Calculated properties

rhombohedral CaMg2Au2Al2 (R-3m) was studied in DFT-r2SCAN, where its mean Bader basin volume (Ca) equals 14.6 Å³, its mean Bader basin volume (Mg) equals 6.7 Å³, its mean Bader basin volume (Au) equals 43.6 Å³ and its mean Bader basin volume (Al) equals 14.7 Å³.
Within DFT-r2SCAN, La2LuS3 (P-3m1) is found to have a mean Bader basin volume (La) of 22.7 Å³, a mean Bader basin volume (Lu) of 14.5 Å³ and a mean Bader basin volume (S) of 26.7 Å³.
monoclinic V(CO3)2 (P2_1/c) was studied in r²SCAN+U, where its mean Bader basin volume (V) equals 6.9 Å³, its mean Bader basin volume (C) equals 3.1 Å³ and its mean Bader basin volume (O) equals 14.2 Å³.
Within r²SCAN+rVV10, triclinic BAsO3 (P-1) is found to have a mean Bader basin volume (B) of 1.5 Å³, a mean Bader basin volume (As) of 16.3 Å³ and a mean Bader basin volume (O) of 14.7 Å³.
Ag6AsCl12 (R-3) was studied in r²SCAN+rVV10, where its mean Bader basin volume (Ag) equals 18.6 Å³, its mean Bader basin volume (As) equals 13.6 Å³ and its mean Bader basin volume (Cl) equals 26.0 Å³.
Within r²SCAN+rVV10, YPSe3S (P-1) is found to have a mean Bader basin volume (Y) of 15.4 Å³, a mean Bader basin volume (P) of 13.1 Å³, a mean Bader basin volume (Se) of 32.2 Å³ and a mean Bader basin volume (S) of 31.6 Å³.
orthorhombic NdZn3 (Pnma) was studied in DFT-r2SCAN, where its mean Bader basin volume (Nd) equals 20.7 Å³ and its mean Bader basin volume (Zn) equals 18.8 Å³.
Within r²SCAN+rVV10, beta-GaS (P6_3/mmc) is found to have a mean Bader basin volume (Ga) of 15.6 Å³ and a mean Bader basin volume (S) of 27.5 Å³.
Within DFT-r2SCAN, rhombohedral KCeBe2H8 (R-3m) is found to have a mean Bader basin volume (K) of 20.6 Å³, a mean Bader basin volume (Ce) of 19.4 Å³, a mean Bader basin volume (Be) of 2.1 Å³ and a mean Bader basin volume (H) of 11.1 Å³.
Within DFT-r2SCAN, Ba2ScPt4Ga3 (P-4m2) is found to have a mean Bader basin volume (Ba) of 24.4 Å³, a mean Bader basin volume (Sc) of 11.9 Å³, a mean Bader basin volume (Pt) of 26.9 Å³ and a mean Bader basin volume (Ga) of 16.0 Å³.
Within r²SCAN+rVV10, NaAt (Fm-3m) is found to have a mean Bader basin volume (Na) of 10.5 Å³ and a mean Bader basin volume (At) of 60.9 Å³.
Within DFT-r2SCAN, Na2SrGeS4 (R3c) is found to have a mean Bader basin volume (Na) of 9.5 Å³, a mean Bader basin volume (Sr) of 19.5 Å³, a mean Bader basin volume (Ge) of 12.4 Å³ and a mean Bader basin volume (S) of 33.9 Å³.
monoclinic Y4Ta2Al3C3 (C2/c) was studied in DFT-r2SCAN, where its mean Bader basin volume (Y) equals 15.5 Å³, its mean Bader basin volume (Ta) equals 16.4 Å³, its mean Bader basin volume (Al) equals 26.6 Å³ and its mean Bader basin volume (C) equals 15.9 Å³.
Within r²SCAN+U, cubic Cs2PuI6 (Fm-3m) is found to have a mean Bader basin volume (Cs) of 43.7 Å³, a mean Bader basin volume (Pu) of 20.8 Å³ and a mean Bader basin volume (I) of 53.8 Å³.
C13H13CuKN2O3S (P-1) was studied in r²SCAN+rVV10, where its mean Bader basin volume (K) equals 20.8 Å³, its mean Bader basin volume (Cu) equals 10.9 Å³, its mean Bader basin volume (C) equals 9.3 Å³, its mean Bader basin volume (O) equals 16.3 Å³, its mean Bader basin volume (N) equals 14.2 Å³ and its mean Bader basin volume (H) equals 6.5 Å³.
orthorhombic WNiPd (Cmcm) was studied in DFT-r2SCAN, where its mean Bader basin volume (W) equals 14.2 Å³, its mean Bader basin volume (Ni) equals 11.4 Å³ and its mean Bader basin volume (Pd) equals 14.8 Å³.
triclinic C10H12Cl2CuN4O2 (P-1) was studied in r²SCAN+rVV10, where its mean Bader basin volume (Cu) equals 10.9 Å³, its mean Bader basin volume (C) equals 8.7 Å³, its mean Bader basin volume (O) equals 13.2 Å³, its mean Bader basin volume (N) equals 13.5 Å³, its mean Bader basin volume (H) equals 5.7 Å³ and its mean Bader basin volume (Cl) equals 29.4 Å³.
tetragonal Sr8P5Cl (I-4) was studied in r²SCAN+rVV10, where its mean Bader basin volume (Sr) equals 20.2 Å³, its mean Bader basin volume (P) equals 39.9 Å³ and its mean Bader basin volume (Cl) equals 32.6 Å³.
Within DFT-r2SCAN, hexagonal Sc3IrIn2Al3 (P-62m) is found to have a mean Bader basin volume (Sc) of 12.3 Å³, a mean Bader basin volume (Ir) of 37.7 Å³, a mean Bader basin volume (In) of 33.7 Å³ and a mean Bader basin volume (Al) of 11.2 Å³.
trigonal RbCeCu2P2 (P-3m1) was studied in DFT-r2SCAN, where its mean Bader basin volume (Rb) equals 27.5 Å³, its mean Bader basin volume (Ce) equals 19.4 Å³, its mean Bader basin volume (Cu) equals 16.6 Å³ and its mean Bader basin volume (P) equals 25.7 Å³.
Within r²SCAN+rVV10, monoclinic Tl2CeAg2Se4 (C2/m) is found to have a mean Bader basin volume (Tl) of 29.9 Å³, a mean Bader basin volume (Ag) of 19.3 Å³, a mean Bader basin volume (Ce) of 19.4 Å³ and a mean Bader basin volume (Se) of 29.8 Å³.
tetragonal Y2ZrIr4Ge3 (P-4m2) was studied in DFT-r2SCAN, where its mean Bader basin volume (Y) equals 15.2 Å³, its mean Bader basin volume (Zr) equals 13.8 Å³, its mean Bader basin volume (Ir) equals 23.5 Å³ and its mean Bader basin volume (Ge) equals 15.7 Å³.
rhombohedral Ta3MnFe8 (R3m) was studied in DFT-r2SCAN, where its mean Bader basin volume (Ta) equals 15.2 Å³, its mean Bader basin volume (Mn) equals 12.5 Å³ and its mean Bader basin volume (Fe) equals 12.6 Å³.
Within r²SCAN+rVV10, monoclinic Ba2ZnBiSb (P2_1/m) is found to have a mean Bader basin volume (Ba) of 30.9 Å³, a mean Bader basin volume (Zn) of 18.9 Å³, a mean Bader basin volume (Bi) of 48.4 Å³ and a mean Bader basin volume (Sb) of 54.1 Å³.
Within r²SCAN+U, monoclinic CaMnP4O12 (C2/c) is found to have a mean Bader basin volume (Ca) of 12.0 Å³, a mean Bader basin volume (Mn) of 9.8 Å³, a mean Bader basin volume (P) of 2.9 Å³ and a mean Bader basin volume (O) of 16.8 Å³.
tetragonal TaMnFe2C (P4/mmm) was studied in DFT-r2SCAN, where its mean Bader basin volume (Ta) equals 14.3 Å³, its mean Bader basin volume (Mn) equals 11.0 Å³, its mean Bader basin volume (Fe) equals 11.1 Å³ and its mean Bader basin volume (C) equals 8.5 Å³.
Within DFT-r2SCAN, tetragonal Hf4In5Al (P4/m) is found to have a mean Bader basin volume (Hf) of 18.4 Å³, a mean Bader basin volume (In) of 23.6 Å³ and a mean Bader basin volume (Al) of 18.2 Å³.
hexagonal Cu2TiSn (P6_3/mmc) was studied in DFT-r2SCAN, where its mean Bader basin volume (Cu) equals 14.9 Å³, its mean Bader basin volume (Ti) equals 11.4 Å³ and its mean Bader basin volume (Sn) equals 21.2 Å³.
Within DFT-r2SCAN, rhombohedral Sc2Ni3Ge (R-3m) is found to have a mean Bader basin volume (Sc) of 10.8 Å³, a mean Bader basin volume (Ni) of 15.2 Å³ and a mean Bader basin volume (Ge) of 17.2 Å³.
Within DFT-r2SCAN, SrPd2In2 (Pnma) is found to have a mean Bader basin volume (Sr) of 19.8 Å³, a mean Bader basin volume (Pd) of 25.4 Å³ and a mean Bader basin volume (In) of 23.0 Å³.
Within DFT-r2SCAN, trigonal Fr3Lu(PO4)2 (P-3m1) is found to have a mean Bader basin volume (Fr) of 35.0 Å³, a mean Bader basin volume (Lu) of 12.1 Å³, a mean Bader basin volume (P) of 2.8 Å³ and a mean Bader basin volume (O) of 16.2 Å³.
Within DFT-r2SCAN, tetragonal CoRhSi (P4/nmm) is found to have a mean Bader basin volume (Co) of 10.4 Å³, a mean Bader basin volume (Rh) of 16.0 Å³ and a mean Bader basin volume (Si) of 10.4 Å³.